| Compound | Symmetry | Case | Functional | Result |
|---|---|---|---|---|
| Al₂Np | Fd3̄m, no. 227 | (100) surface plane, terminated by half a layer of Al, with Np beneath | r2SCAN | site-projected magnetic moment of the outermost Np atoms 4.07 μB |
| aeschynite-type CrO₆WY | - | (100) surface plane, terminated by half a layer of O, with half a layer of O, WO, Cr, O, Y, 2 O, 2 O, Y, O, Cr, WO, 2 O, 2 O and WO beneath | r2SCAN+U | site-projected magnetic moment of the outermost Cr atoms 2.30 μB |
| L21 AlMnNi₂ | - | (110) surface plane, AlMnNi2-terminated, with AlMnNi2 beneath | r2SCAN | site-projected magnetic moment of the outermost Ni atoms 0.48 μB; site-projected magnetic moment of the outermost Mn atoms 3.95 μB |
| FeO₄Sb | Cmmm, no. 65 | (111) surface plane, terminated by 2 O, with FeSb beneath | r2SCAN+U | site-projected magnetic moment of the outermost Fe atoms 3.85 μB |
| CuFeSb | P4/nmm, no. 129 | (001) surface plane, Sb-terminated, with Cu beneath | r2SCAN | site-projected magnetic moment of the outermost Fe atoms 2.86 μB |
| Mn₃SbTe₃ | P6₃/m, no. 176 | (112̄0) surface plane, terminated by half a layer of Sb, with Mn beneath | r2SCAN+rVV10 | site-projected magnetic moment of the outermost Sb atoms 0.41 μB; site-projected magnetic moment of the outermost Mn atoms 4.00 μB |
| CuIr₂O₆ | P4₂/mnm, no. 136 | (100) surface plane, terminated by 3 O, with CuIr₂ beneath | r2SCAN | site-projected magnetic moment of the outermost Cu atoms 0.57 μB |
| Bi₆IrO₁₂ | R3̄, no. 148 | (101̄1) surface plane, terminated by half a layer of BiO, with half a layer of O, half a layer of O, half a layer of BiO and BiO beneath | r2SCAN | site-projected magnetic moment of the outermost Ir atoms 0.67 μB |
| LaPtO3 | Pbcm | (110) surface, ending in 2 O over La | r2SCAN | site-projected magnetic moment of the outermost Pt atoms 0.38 μB |
| C₁₀H₁₈Cu₂N₄O₁₀ | P1̄, no. 2 | (010) surface plane, terminated by half a layer of H, with O, 2 H, half a layer of H and NO beneath | r2SCAN+rVV10 | site-projected magnetic moment of the outermost Cu atoms 0.66 μB |
| MoO₅V | P4/n, no. 85 | (101) surface plane, terminated by half a layer of O, with O, half a layer of O and Mo beneath | r2SCAN+rVV10 | site-projected magnetic moment of the outermost V atoms 0.59 μB |
| Ba₂FeO₆Ta | Fm3̄m, no. 225 | (110) surface plane, terminated by half a layer of O, with Ba₂FeTaO₂ beneath | r2SCAN+U | site-projected magnetic moment of the outermost Fe atoms 3.70 μB |
| CrTe₂Tl | P3̄m1, no. 164 | (101̄0) surface plane, Te-terminated, with TlCr beneath | r2SCAN+rVV10 | site-projected magnetic moment of the outermost Cr atoms 3.30 μB |
| Ba₂Cu₂IrO₆ | R3̄m, no. 166 | (101̄1) surface plane, Cu-terminated, with BaO₃ beneath | r2SCAN | site-projected magnetic moment of the outermost Ir atoms 0.83 μB |
| P₄V | C2/c, no. 15 | (001) surface plane, terminated by 2 P, with V beneath | r2SCAN | site-projected magnetic moment of the outermost V atoms 1.54 μB |
| Co₂InNp₂ | P4/mbm, no. 127 | (110) surface plane, terminated by half a layer of In, with Np beneath | r2SCAN | site-projected magnetic moment of the outermost Np atoms 3.78 μB; site-projected magnetic moment of the outermost Co atoms 1.29 μB |
| Gd2IrO6 | P212121 | (001) surface, ending in O over O, O and Ir | r2SCAN | site-projected magnetic moment of the outermost Ir atoms 0.27 μB; site-projected magnetic moment of the outermost Gd atoms 6.74 μB |
| FePZr | Pnma, no. 62 | (101) surface plane, ZrP-terminated, with Zr beneath | r2SCAN | site-projected magnetic moment of the outermost Fe atoms 2.45 μB |
| K₂N₆NiO₁₂Pb | Fm3̄, no. 202 | (100) surface plane, terminated by 2 O, with half a layer of K and N beneath | r2SCAN+U | site-projected magnetic moment of the outermost Ni atoms 1.58 μB |
| β-RbMnCl₃·2H₂O | - | (021) surface plane, terminated by Cl₀.₅H (out of ClH), with half a layer of RbMnClH₂O₂, 0.5 Cl (out of ClH) and ClH beneath | r2SCAN+U | site-projected magnetic moment of the outermost Mn atoms 4.21 μB |
| ZnMnO3 | R-3 | (10-14) surface, ending in O over 2 O | r2SCAN+U | site-projected magnetic moment of the outermost Mn atoms 2.63 μB |
| CoCrO₄ | Cmcm, no. 63 | (110) surface plane, O-terminated, with Cr and 2 O beneath | r2SCAN+U | site-projected magnetic moment of the outermost Co atoms 2.51 μB |
| MnIr5 | P2/m | (001) surface, ending in 2 Ir over MnIr | r2SCAN | site-projected magnetic moment of the outermost Mn atoms 3.54 μB |
| BCo₂ | Fddd, no. 70 | (111) surface plane, Co-terminated, with 2 Co beneath | r2SCAN | site-projected magnetic moment of the outermost Co atoms 1.66 μB |
| CrMg₅S₆ | C2/m, no. 12 | (131) surface plane, CrMg5S6-terminated, with CrMg5S6 beneath | r2SCAN | site-projected magnetic moment of the outermost Cr atoms 3.49 μB |
| FeIr₇ | Fm3̄m, no. 225 | (110) surface plane, terminated by half a layer of Ir, with FeIr₃ beneath | r2SCAN | site-projected magnetic moment of the outermost Fe atoms 3.44 μB |
| Sc5Te2 | Cmcm | (110) surface, ending in Sc over Sc, Te, Sc and Sc | r2SCAN | site-projected magnetic moment of the outermost Sc atoms 0.42 μB |
| Ba₃NiO₉Sb₂ | P6₃/mmc, no. 194 | (101̄0) surface plane, terminated by half a layer of Ba₂Ni₂, with O beneath | r2SCAN+U | site-projected magnetic moment of the outermost Ni atoms 1.52 μB |
| Cr₂CuNiO₈ | C2/m, no. 12 | (110) surface plane, O-terminated, with Cr and 3 O beneath | r2SCAN+U | site-projected magnetic moment of the outermost Ni atoms 1.63 μB; site-projected magnetic moment of the outermost Cu atoms 0.61 μB |
| CoO₆Ta₂ | P4₂/mnm, no. 136 | (001) surface plane, terminated by half a layer of CoO₂, with TaO₂ beneath | r2SCAN+U | site-projected magnetic moment of the outermost Co atoms 2.41 μB |
| rock-salt EuS | Fm-3m | (110) surface, ending in EuS over EuS | r2SCAN+rVV10 | site-projected magnetic moment of the outermost Eu atoms 6.84 μB |
| Ca2Cu3O5 | Cmmm | (100) surface, ending in Ca2Cu3O5 over Ca2Cu3O5 | r2SCAN | site-projected magnetic moment of the outermost Cu atoms 0.45 μB |